Calculated properties

According to r2SCAN on HSE06 geometries, a zinc-on-indium substitution adjacent to a missing indium atom in bixbyite In₂O₃ [Ia-3, No. 206] (charge -1, spin 1/2, on the In site with 6 O at a mean 2.18 Å and the In site with 6 O at a mean 2.19 Å, about C1 symmetry, nucleus: In with 6 O at 2.11 to 2.47 Å, 2.47 Å from the atom with the most spin) (remark: the isotropic part lacks core polarization) has an isotropic ¹¹⁵In hyperfine coupling a of -39.9 MHz and an axial ¹¹⁵In hyperfine coupling b (A∥ = a + 2b) of 0.43 MHz.